Computed values

crystal & space group & system & method & result \\
\hline
CsTaB$_{2}$O$_{6}$ & Pmn2$_{1}$ & gap: G0W0 & the Bethe-Salpeter equation (on r²SCAN's bands) & BSE binding energy of the lowest singlet exciton 0.951 eV; energy of the first bright exciton relative to the lowest singlet exciton 200 meV; splitting between the lowest singlet and the first non-dark singlet 23 meV; first bright exciton's total oscillator strength 0.32 per nm³; oscillator strength of the first bright exciton along its strongest polarization direction 1.0 per nm³; exciton singlet–triplet splitting 236.4 meV \\
CsSn$_{2}$F$_{5}$ & Imm2 & - & the Bethe-Salpeter equation (on r²SCAN's bands) & BSE binding energy of the lowest singlet exciton 0.882 eV; energy of the first bright exciton relative to the lowest singlet exciton 0.000 meV; first bright exciton's total oscillator strength 2.86 per nm³; oscillator strength of the first bright exciton along its strongest polarization direction 8.6 per nm³; exciton singlet–triplet splitting 1196.9 meV \\
AcAgO2 & P63/mmc & gap: G0W0 & the Bethe-Salpeter equation (on r²SCAN's bands) & BSE binding energy of the lowest singlet exciton 0.587 eV; energy of the first bright exciton relative to the lowest singlet exciton 360 meV; splitting between the lowest singlet and the first non-dark singlet 360 meV \\
KYS$_{2}$ & R$\bar{3}$m & - & the Bethe-Salpeter equation (on r²SCAN's bands) & BSE binding energy of the lowest singlet exciton 0.537 eV; splitting between the lowest singlet exciton and the first bright exciton 0.000 meV; first bright exciton's total oscillator strength 0.31 per nm³; oscillator strength of the first bright exciton along its strongest polarization direction 0.5 per nm³; exciton singlet–triplet splitting 131.1 meV \\
SBr$_{3}$Cl & Pc & - & the Bethe-Salpeter equation (on r²SCAN's bands) & BSE binding energy of the lowest singlet exciton 0.508 eV; energy of the first bright exciton relative to the lowest singlet exciton 72 meV; first bright exciton's total oscillator strength 0.28 per nm³; oscillator strength of the first bright exciton along its strongest polarization direction 0.8 per nm³; exciton singlet–triplet splitting 471.7 meV \\
vacancy-ordered double perovskite Cs$_{2}$ZrCl$_{6}$ & - & - & the Bethe-Salpeter equation (on r²SCAN's bands) & BSE binding energy of the lowest singlet exciton 1.914 eV; energy of the first bright exciton relative to the lowest singlet exciton 356 meV; first bright exciton's total oscillator strength 1.18 per nm³; exciton singlet–triplet splitting 216.1 meV \\
BaTeO3 & P21/m & - & the Bethe-Salpeter equation (on r²SCAN's bands) & BSE binding energy of the lowest singlet exciton 0.838 eV; energy of the first bright exciton relative to the lowest singlet exciton 0.000 meV; splitting between the lowest singlet and the first non-dark singlet 0.000 meV; first bright exciton's total oscillator strength 0.77 per nm³; oscillator strength of the first bright exciton along its strongest polarization direction 2.3 per nm³; exciton singlet–triplet splitting 492.3 meV \\
Rb2(N3)Br & I4/mmm & gap: HSE06 & the Bethe-Salpeter equation (on r²SCAN's bands) & BSE binding energy of the lowest singlet exciton 3.418 eV; energy of the first bright exciton relative to the lowest singlet exciton 2621 meV; splitting between the lowest singlet and the first non-dark singlet 2621 meV; exciton singlet–triplet splitting 1069.9 meV \\
LuHO & F$\bar{4}$3m & gap: HSE06 & the Bethe-Salpeter equation (on r²SCAN's bands) & BSE binding energy of the lowest singlet exciton 0.686 eV \\
CsRb$_{3}$NaH$_{5}$ & P4/nmm & - & the Bethe-Salpeter equation (on r²SCAN's bands) & BSE binding energy of the lowest singlet exciton 0.869 eV; energy of the first bright exciton relative to the lowest singlet exciton 0.000 meV; splitting between the lowest singlet and the first non-dark singlet 0.000 meV; first bright exciton's total oscillator strength 3.12 per nm³; oscillator strength of the first bright exciton along its strongest polarization direction 4.7 per nm³; exciton singlet–triplet splitting 293.3 meV \\
Na$_{2}$VO$_{2}$N & C2/c & - & the Bethe-Salpeter equation (on r²SCAN's bands) & BSE binding energy of the lowest singlet exciton 1.133 eV; energy of the first bright exciton relative to the lowest singlet exciton 2 meV; splitting between the lowest singlet and the first non-dark singlet 2 meV; first bright exciton's total oscillator strength 3.18 per nm³; oscillator strength of the first bright exciton along its strongest polarization direction 9.5 per nm³; exciton singlet–triplet splitting 125.4 meV \\
Ca$_{2}$GeI$_{6}$ & R$\bar{3}$ & - & the Bethe-Salpeter equation (on r²SCAN's bands) & BSE binding energy of the lowest singlet exciton 0.742 eV; energy of the first bright exciton relative to the lowest singlet exciton 0.000 meV; first bright exciton's total oscillator strength 5.40 per nm³; oscillator strength of the first bright exciton along its strongest polarization direction 8.1 per nm³; exciton singlet–triplet splitting 662.7 meV \\
Hg$_{2}$SO$_{4}$ & P2/c & - & the Bethe-Salpeter equation (on r²SCAN's bands) & BSE binding energy of the lowest singlet exciton 0.511 eV; energy of the first bright exciton relative to the lowest singlet exciton 168 meV; first bright exciton's total oscillator strength 2.38 per nm³; oscillator strength of the first bright exciton along its strongest polarization direction 7.1 per nm³; exciton singlet–triplet splitting 471.5 meV \\
Na$_{3}$VS$_{4}$ & I$\bar{4}$3m & gap: G0W0 & the Bethe-Salpeter equation (on r²SCAN's bands) & BSE binding energy of the lowest singlet exciton 0.362 eV; splitting between the lowest singlet exciton and the first bright exciton 59 meV; first bright exciton's total oscillator strength 1.48 per nm³; oscillator strength of the first bright exciton along its strongest polarization direction 1.5 per nm³; exciton singlet–triplet splitting 120.0 meV \\
SrSn$_{3}$F$_{8}$ & P4mm & - & the Bethe-Salpeter equation (on r²SCAN's bands) & BSE binding energy of the lowest singlet exciton 0.608 eV; energy of the first bright exciton relative to the lowest singlet exciton 0.000 meV; splitting between the lowest singlet and the first non-dark singlet 0.000 meV; first bright exciton's total oscillator strength 2.62 per nm³; oscillator strength of the first bright exciton along its strongest polarization direction 3.9 per nm³; exciton singlet–triplet splitting 330.1 meV \\
ScOBr & Pmmn & - & the Bethe-Salpeter equation (on r²SCAN's bands) & BSE binding energy of the lowest singlet exciton 0.730 eV; energy of the first bright exciton relative to the lowest singlet exciton 4 meV; splitting between the lowest singlet and the first non-dark singlet 4 meV; first bright exciton's total oscillator strength 2.45 per nm³; oscillator strength of the first bright exciton along its strongest polarization direction 7.3 per nm³; exciton singlet–triplet splitting 95.1 meV \\
Sn2(BF4)F3 & P31m & - & the Bethe-Salpeter equation (on r²SCAN's bands) & BSE binding energy of the lowest singlet exciton 0.909 eV; energy of the first bright exciton relative to the lowest singlet exciton 338 meV; first bright exciton's total oscillator strength 2.12 per nm³; exciton singlet–triplet splitting 826.4 meV \\
ordered Na$_{0.5}$Li$_{1.5}$S & Pmc2$_{1}$ & - & the Bethe-Salpeter equation (on r²SCAN's bands) & BSE binding energy of the lowest singlet exciton 0.396 eV; splitting between the lowest singlet and the first non-dark singlet 0.000 meV \\
CaSiN2 & P41212 & gap: G0W0 & the Bethe-Salpeter equation (on r²SCAN's bands) & BSE binding energy of the lowest singlet exciton 0.432 eV \\
Na$_{3}$LuI$_{6}$ & C2 & - & the Bethe-Salpeter equation (on r²SCAN's bands) & BSE binding energy of the lowest singlet exciton 1.006 eV; energy of the first bright exciton relative to the lowest singlet exciton 297 meV; exciton singlet–triplet splitting 142.8 meV \\
SrSnF$_{4}$ & P4/nmm & - & the Bethe-Salpeter equation (on r²SCAN's bands) & BSE binding energy of the lowest singlet exciton 0.976 eV; energy of the first bright exciton relative to the lowest singlet exciton 0.000 meV; first bright exciton's total oscillator strength 7.54 per nm³; oscillator strength of the first bright exciton along its strongest polarization direction 11.3 per nm³; exciton singlet–triplet splitting 611.7 meV \\
Sr$_{2}$GaH$_{7}$ & P4$_{2}$/m & - & the Bethe-Salpeter equation (on r²SCAN's bands) & BSE binding energy of the lowest singlet exciton 0.349 eV; energy of the first bright exciton relative to the lowest singlet exciton 47 meV; splitting between the lowest singlet and the first non-dark singlet 47 meV; first bright exciton's total oscillator strength 0.24 per nm³; oscillator strength of the first bright exciton along its strongest polarization direction 0.7 per nm³; exciton singlet–triplet splitting 157.6 meV \\
Ba$_{3}$HfO$_{5}$ & P4/mmm & - & the Bethe-Salpeter equation (on r²SCAN's bands) & BSE binding energy of the lowest singlet exciton 0.549 eV; energy of the first bright exciton relative to the lowest singlet exciton 0.000 meV; first bright exciton's total oscillator strength 0.41 per nm³; exciton singlet–triplet splitting 46.7 meV \\
Li$_{4}$Mg$_{3}$In$_{4}$Cl$_{14}$ & Cmmm & - & the Bethe-Salpeter equation (on r²SCAN's bands) & BSE binding energy of the lowest singlet exciton 0.483 eV; energy of the first bright exciton relative to the lowest singlet exciton 0.000 meV; splitting between the lowest singlet and the first non-dark singlet 0.000 meV; first bright exciton's total oscillator strength 0.85 per nm³; oscillator strength of the first bright exciton along its strongest polarization direction 2.6 per nm³; exciton singlet–triplet splitting 1045.5 meV \\